At the Vashishta (force field) level, beta-cristobalite SiO2 (I-42d) (-2% strain applied along the [001] axis) shows an E_strain of 0.835 meV/atom and a uniaxial stress (tension positive) of -0.903 GPa.